Crystal, Space group, System, Method, Remark, Result
(100) Zr2PtGe surface, #11, film 10.2 angstroms in thickness, DFT-HSE06, -, N(E) within ~0.2 eV of E_F 0.471 states/eV per atom
HfWN, #156, -, DFT-HSE06, -, N(E) within ~0.2 eV of E_F 0.252 states/eV per atom; average electron speed at the Fermi level 7.593 10⁵ m/s
SrCaAu2Ga2, P-3m1, "(11-20) surface, 4.6 Å film", r2SCAN+SOC, doubtful, N(E) within ~0.2 eV of E_F 0.556 states/eV per atom
ScZnIn2, -, "(001) film, about 7 Å thick ({0001} on the underlying hexagonal axes)", DFT-r2SCAN, doubtful, N(E) within ~0.2 eV of E_F 0.648 states/eV per atom